{"compound": "Cd2Zn2SeS3", "space_group": "C2, no. 5", "method": "hybrid DFT (HSE06)", "ΔEf [eV/atom]": -0.9}
{"compound": "Mn3Pd2PtNi6", "space_group": "C2/m", "method": "SevenNet-0 (machine-learned potential)", "ΔEf [eV/atom]": -0.1}
{"compound": "intermetallic NbMoIr2Al4", "space_group": "P-4m2, no. 115", "method": "PET-OMat-S (machine-learned potential)", "ΔEf [eV/atom]": -0.4}
{"compound": "CdHg2Zn2S5", "space_group": "I-4m2", "method": "DFT (PBEsol)", "ΔEf [eV/atom]": -0.5}
{"compound": "zircon-type YVO4", "method": "DFT (PBEsol)", "ΔEf [eV/atom]": -3.1}
{"compound": "intermetallic RuNi2Al3", "space_group": "P4/mmm, no. 123", "method": "hybrid DFT (HSE06)", "ΔEf [eV/atom]": -0.8}
{"compound": "intermetallic MoZn3Ga3", "space_group": "R-3m, no. 166", "method": "DFT (r2SCAN)", "ΔEf [eV/atom]": -0.1}
{"compound": "Lu2TeS", "space_group": "R3m", "method": "hybrid DFT (HSE06)", "remark": "doubtful: it includes the strain energy of another functional's geometry", "ΔEf [eV/atom]": -1.7}
{"compound": "copper vanadium oxide (CuVO3)", "space_group": "Cmcm, no. 63", "method": "SOGGA", "ΔEf [eV/atom]": -1.7}
{"compound": "WRuNi2", "space_group": "I-4m2", "method": "DFT (PBEsol)", "ΔEf [eV/atom]": -0.1}
{"compound": "intermetallic LiMgPtSn", "space_group": "F-43m, no. 216", "method": "DFT (PBEsol)", "ΔEf [eV/atom]": -0.7}
{"compound": "francium cesium platinum hydride (Fr3CsPt2H4)", "space_group": "Amm2, no. 38", "method": "BEEF-vdW", "ΔEf [eV/atom]": -0.3}